Simulation summary

Ag<sub>2</sub>GeS<sub>3</sub>(100) (#36) was studied in DFT-r2SCAN, where its VBM depth below vacuum equals 5.90 eV.

Th<sub>2</sub>OsH<sub>3</sub>O<sub>2</sub> (#71) was studied in r²SCAN+rVV10, where its theoretical density equals 11.75 g/cm³, its decomposition energy ΔE<sub>d</sub> (compound minus competing phases) equals 85 meV/atom, its atomisation energy per atom equals 6.05 eV per atom and its electronic density of states at the Fermi level N(E<sub>F</sub>) equals 0.14 per eV per atom.